Calculated properties

the reaction Ir(Me-amd)(CO)2* → Ir(CO)2* + Me-amd* on Ir(111) precovered with 6.2 CH3 per nm², 1.61 nm² cell, Me-amd: N,N'-dimethylacetamidinate
functional: harmonic transition-state theory on optB88-vdW//rev-vdW-DF2
remark: the same calculation in rev-vdW-DF2 missed its lab check on clean surfaces' barriers; a lower path may have been missed; the saddle is mainly another motion than the bond's breaking; may be too fast, as any rise to the separated fragments isn't counted
log10 kf(200 °C) in s⁻¹: -2.9
log10 kf(300 °C) in s⁻¹: -0.4
log10 kf(400 °C) in s⁻¹: 1.4
common logarithm of the reaction probability per surface collision from the gas phase at 300 °C, layer blocking not included: -6.2

gallium zinc oxide (amorphous, 1 Ga per 2 Zn), Ga atom (neighbours O at 1.82, 1.88 and 1.88 Å; nearest metal Zn at 2.74 Å; 1.73 Å from the defect) with the most spin in its sphere at an O vacancy holding one H (charge 0; as H on metal; the missing O was bonded to 1 Ga and 2 Zn; nearest metals Zn at 1.2 Å, Ga at 1.7 Å, Zn at 2.5 Å, Zn at 3.3 Å and Ga at 3.4 Å)
functional: r²SCAN
remark: not checked against measurements; a learned potential made the glass; it may ionize in a larger cell; this method's Ga and In couplings were 30 to 70% too small in two measured radicals; the isotropic part lacks core polarization; this form is never the stable one in HSE06
A_iso(⁶⁹Ga): 1812 MHz
⁶⁹Ga hyperfine tensor principal component with the smallest absolute value: 1752 MHz
principal ⁶⁹Ga hyperfine coupling constant of intermediate magnitude: 1755 MHz
largest-magnitude principal value of the ⁶⁹Ga hyperfine tensor: 1928 MHz

HfO2 (amorphous, 6.7 surface OH per nm²), intact adsorbed TiF4, coverage 0.84 per nm²
functional: r²SCAN on r²SCAN+rVV10 geometries
remark: one small patch, and a learned potential made the glass; partly dissociated, with a bond stretched by over 18%; a bond of the surface opens
adsorbate-induced vacuum level shift relative to the adsorbate-free surface: 0.87 eV

gallium zinc oxide (amorphous, 1 Ga per 1 Zn), O atom (bonded to 1 Ga and 3 Zn; 2.86 Å from the defect) at an O vacancy with one H 2.5 Å away (charge -1; as H on metal; the missing O was bonded to 1 Ga and 2 Zn; the metals nearest to the vacant site are Ga at 1.6 Å, Zn at 1.7 Å, Zn at 2.2 Å, Ga at 2.9 Å and Ga at 3.3 Å)
functional: r²SCAN
remark: such values missed their lab check; a learned potential made the glass; metals trap two of the electrons
C_Q (e²qQ/h) of ¹⁷O: -1.93 MHz
asymmetry ηQ of the quadrupole coupling tensor: 0.73

MoP in P-6m2, vacancy-mediated migration of gold, on Mo's site, paired with a vacancy of Mo, rich limits set by the pure elements or spontaneous vacancies, ignoring other compounds
functional: RPBE on r²SCAN geometries
remark: the same calculation in r2SCAN missed its lab check; a structure wasn't relaxed in its final electronic state; a saddle isn't fully relaxed; diffusion in real samples may be far faster
activation energy of diffusion with equilibrium vacancies, Mo-rich: 5.47 eV
activation energy of diffusion with equilibrium vacancies, P-rich: 4.21 eV

Si3N4/GaN system (polar GaN orientations), N atom (bonded to 3 Si at 1.74 to 1.87 Å; 3.5 Å from the defect's centre; 3.7 Å into the amorphous Si3N4 from the interface at the Ga face (0001) of GaN) at an N vacancy (charge -1; 5.3 Å into the amorphous Si3N4 from the interface at the N face (000-1) of GaN) in a stack
functional: HSE06 ΔSCF
remark: atoms' shifts narrowly missed their lab check; one small model of the interface
XPS binding-energy shift of N 1s from the same atom's defect-free value: -0.35 eV

gallium zinc oxide (amorphous, 5 Ga per 1 Zn), O atom (bonded to 3 Ga; 3.79 Å from the defect) at interstitial H (charge -1; as a hydroxyl; nearest metals Zn at 2.3 Å, Ga at 2.3 Å, Ga at 2.4 Å, Ga at 2.7 Å and Ga at 3.0 Å)
functional: HSE06 on r²SCAN geometries
remark: such values missed their lab check; a learned potential made the glass; metals trap two of the electrons; includes a lasting rearrangement of the glass
C_Q (e²qQ/h) of ¹⁷O: 4.21 MHz

bare ZrO2(-111) in the monoclinic phase, reaction SiCl3* → SiCl2* + Cl* (further dissociation; following Si2Cl6 → SiCl3* + SiCl3*; the grafted Si is bonded to one O of the surface; SiCl3 = trichlorosilyl), 1.33 nm² cell
functional: HSE06-D3(BJ)//r²SCAN+rVV10
remark: not checked against measurements
energy of the products relative to the reactants: -0.25 eV
energy of reaction to the product, lowest-energy site found: -0.46 eV

adsorbate-free β-Si3N4(0001) surface, band of the antisymmetric Si-N stretch of N bonded to three Si (mixed with the skeletal bend at Si bonded to four N; the lower in wavenumber of 2 such; one mode per cell) at the reacting site after the step SiMe3(NMe2) → SiMe3* + NMe2*, 1.5 nm² cell
functional: rev-vdW-DF2
remark: not checked against measurements; the product may have lower forms
per-cell infrared absorption intensity for light polarized normal to the surface: 66 km/mol

a single W adatom on Ag(111) under 1.5% of biaxial compression
functional: r²SCAN+rVV10
shortest interatomic distance to Ag at the top of the lowest hopping barrier: 2.70 Å
hTS of the easiest hop (zero at the clean surface's outermost atom): 2.13 Å
net Bader charge at the saddle point of the lowest-energy hopping path: 0.24 e
absolute value of the Hirshfeld-projected spin moment on the adatom, easiest-hop TS: 4.38 Bohr magnetons

interstitial O near the interface of amorphous HfO2 on amorphous In2O3, 1.0 Å into the amorphous In2O3 from interface 1, bonded to 1 Hf + 2 In at charge +2, bonded to 2 Hf + 2 In at charge -2, Fermi level at the VBM of amorphous In2O3, against O2 molecules
functional: HISS
remark: one site in one model; the defect moves or rebonds away from this site; not converged with the cell's size; not checked against measurements
defect formation energy in charge state 0: 0.58 eV

aqueous cleavage of the Si-H bond of Si-H at a corner of a ten-atom cage cut from silicon and capped with H, as on a (111) face (a cluster model of silicon) by OH⁻ with N(CH3)4⁺, 3 further explicit waters, etchant at 1 mol/L, its parts already together, associative path
functional: PBE0-D3(BJ)/SMD//B3LYP-D4
remark: this method missed its lab check; the change with temperature is unreliable
log10 of the Eyring rate constant per bond (s⁻¹) at 80 °C and 1 M preassociated etchant: 1.3

the aqueous cleavage of the Si-C bond of SiF3-C6H5 (a cluster model of a low-k film, as made or after a plasma) by water, 3 further explicit waters, in pure water, associative path
functional: LC-ωPBE-D3(BJ)/SMD//B3LYP-D4
remark: this method missed its lab check
Gibbs free energy barrier at 25 °C (largest rise from the reactants or any preceding minimum): 119.9 kJ mol⁻¹
log10 of the Eyring rate constant per bond (s⁻¹) in pure water at 25 °C: -8.2

bixbyite In2O3 in Ia-3, molybdenum-vacancy pair (Mo_In–V_In), on the In site with 6 O neighbours at a mean 2.19 Å and the In site with 6 O neighbours at a mean 2.19 Å, net spin 0 μB at charge +2 and 1 μB at charge +1, in a metastable form at charge +1
functional: DD-r²SCAN
remark: one charge is never the lowest (negative U); the host also self-traps holes; such values missed their lab check
vertical PL energy, valence band hole captured by the defect at q = +1: 1.27 eV

3C-SiC, aluminum dopant on a silicon site (Al_Si), net spin 1 μB at charge 0 and 0 μB at charge -1
functional: HSE
remark: from an extrapolated curve; such barriers missed their lab check, and real ones can be far lower
classical hole-capture energy barrier from the crossing of the configuration-coordinate curves, initial charge -1: 0.00 eV
Marcus barrier for valence-band hole capture by the -1 charge state: 0.00 eV

amorphous HfOF2, ligand transfer F* + Si(CH3)4 → CH3* + SiF(CH3)3, which hands CH3 to a top Hf atom (originally bonded to 6 F), 1.39 nm² cell
functional: r²SCAN+rVV10
remark: one site of one small amorphous model
Bader charge on the reacting F atom in the transition state: -0.81 e
Bader charge on the reacting Hf atom in the transition state: 2.83 e
Bader charge on the reacting Si atom in the transition state: 2.90 e
Bader charge on the reacting C atom in the transition state: -0.59 e

gaseous Ti(OMe)4(SMe2), name: (dimethyl sulfide)tetramethoxotitanium
functional: ωB97M-V//ωB97X-D3(BJ)
S(3p) character of the hole left by vertical ionisation: 64 %
O(2p) character of the hole left by vertical ionisation: 20 %
H(1s) character of the hole left by vertical ionisation: 10 %
RMS radius of the orbital vacated by vertical ionization: 2.1 Å

Al(C2H5)3 on Al-terminated γ-TiAl(110) with 17.5 F nm⁻² preadsorbed, 1.37 nm² cell
functional: optB88-vdW//rev-vdW-DF2
remark: the same calculation in rev-vdW-DF2 missed its lab check on clean surfaces; the surface itself rearranges; the layer has a lower arrangement that the search missed; the search may have missed a lower arrangement of the layer; may include a further rebuilding of the surface
adsorption energy E_ads (negative = bound): -1.43 eV

attack of aqueous F⁻, accompanied by NH4⁺, that breaks the Si–Si bond of the Si cluster model SiF3-SiH3, 3 further explicit waters, etchant at 1 mol/L, its parts already together, associative path
functional: ωB97M-V/SMD//B3LYP-D4
remark: this method missed its lab check
Gibbs energy ΔG of the post-reactive complex relative to the reactants at infinite separation (25 °C): -132.2 kJ mol⁻¹

SiF4* → SiF3* + F* on Ru/Si-terminated RuSi(110) (CsCl-type) with 12.3 F per nm² already adsorbed, 0.97 nm² cell
functional: optB88-vdW//rev-vdW-DF2
remark: the same calculation in rev-vdW-DF2 missed its lab check on clean surfaces' barriers; the layer has a lower arrangement that the search missed; the surface itself rearranges; counts from the reactant's rearranged layer; may include a further rebuilding of the surface; it binds differently on the clean surface
TS energy shift, covered minus clean surface, gas-referenced: 1.13 eV

diffusion of the interstitial N along the coincidence interface of C54 TiSi2(001) with N-terminated wurtzite AlN(000-1), matched at 4:9 surface cells, rotated by 0.1°, AlN strained by 2.5% and 1.9%, with a the shortest axis and c the longest
functional: r²SCAN
remark: this method missed its lab check; an idealized interface
segregation energy referenced to the identical defect in bulk TiSi2 (negative values favor segregation): -2.16 eV

TiC in Fm-3m, vacancy-mediated migration of palladium, on C's site, paired with a vacancy of C
functional: PBEsol on r²SCAN geometries
remark: not checked against measurements; activation energies built on it missed their lab check
activation energy for migration in three dimensions: 2.66 eV
maximum saddle-point energy of the dopant-moving jumps, with the lowest dopant–vacancy pair as zero: 0.82 eV

wurtzite AlN in P63mc, Mg on Al's site next to Mg on Al's site, charge 0, spin 1, about Cs symmetry
functional: DD-PBE0 on HSE06 geometries
total spin population on the Al atoms: -0.01 electrons
total spin population on the Mg atoms: 0.05 electrons
total spin population on the N atoms: 1.96 electrons

amorphous GeSe, reaction Ge-Se + NH3 → Ge-NH2 + H-Se of one molecule with one Ge-Se bond, at one 2.43 Å bond picked for a low transition state, with the attacked Ge bonded to 2 Se and 2 Ge, and the leaving Se to 2 Ge at an angle of 94° to the bond
functional: transition-state theory on r²SCAN+rVV10
remark: not checked against measurements; a learned potential made the glass; the highest of 2 saddles; no tunnelling or back reaction
log₁₀ A (pre-exponential factor A in s⁻¹, with zero-point correction, 900 °C): 13.2